tetragonal Ac$_2$AgLiO$_4$ (P4/mmm)
functional: DD-r2SCANH with spin-orbit coupling
E$_g$^dir − E$_g$ (DD-r2SCANH): 1.32 eV

tetragonal Nb$_2$O$_3$Sr (I4/mmm)
functional: r²SCAN
E$_{form}$: -2.42 eV/atom

BaPbO2 (C2/c), (22-1) surface
functional: r²SCAN
specific surface energy: 0.35 J m⁻²

Hf6SbN2 (C2221)
functional: r²SCAN
E$_{form}$: -1.06 eV/atom